{"formula": "Mn2UGe2(101) surface", "sg": "I4/mmm", "case": "U-terminated, with Mn beneath", "xc": "r2SCAN meta-GGA", "E_vac − E_F [eV]": 2.74}